First-principles data

Within PBEsol+D3(BJ), Mg2Zn8Se2Te3S5 in Pm (remark: doubtful: it includes the strain energy of another functional's geometry) is found to have a formation energy referenced to the R3m phases of MgZn4SeTe4 and MgZn4SeS4 of 8.152 meV/atom.